{"formula": "gas-phase reaction AlMe3(C2H4) → AlMe3 + C2H4", "xc": "CCSD(T)//PBE0-D3(BJ)", "remark": "a ligand is only loosely held", "bond dissociation energy at 298 K (as an enthalpy) [kJ mol⁻¹]": 29.2}
{"formula": "Ru_3/β-Si3N4(0001) (bare surface)", "case": "most stable three-dimensional or standing geometry", "xc": "r2SCAN+rVV10", "remark": "an atom lies within the surface; the surface is metastable, as it has a lower form", "minimum intra-cluster Ru-Ru bond length [Å]": 2.33, "nearest-neighbour distance to surface N [Å]": 1.98, "Bader charge transfer from the cluster to the support (positive when the cluster loses electrons) [e]": 1.06, "μ_spin(cluster), Hirshfeld [μ_B]": 3.6, "energy to detach the cluster from the support with its shape held frozen (positive if bound) [eV]": 9.21}